{"compound": "langasite-type Ca3Al3Si2TaO14", "method": "SevenNet-0 (machine-learned potential)", "mean atomic volume [Å^3/atom]": 12.3}